compound  symmetry  theory  result
WTaKO6  Ima2  r2SCAN meta-GGA  modulus of rigidity 54 GPa; tensile modulus 135 GPa
Al6TaTi (112) surface  P4/mmm  r2SCAN meta-GGA  surface energy per unit area 1.74 J/m^2